PBEsol on HSE06 geometries gives interstitial Co in monoclinic HfO2 [P21/c] (charge +2, spin 1/2, about Ci symmetry, nucleus: Co with 4 O at 1.87 to 1.89 Å and 2 Hf at 2.53 Å, part of the defect and with the most spin) (remark: transition-metal guests' couplings missed their lab check; the orbital term is left out, and may be large) an isotropic hyperfine coupling constant of ⁵⁹Co of 229 MHz and an anisotropic ⁵⁹Co hyperfine parameter b (A∥ = a + 2b) of 158 MHz.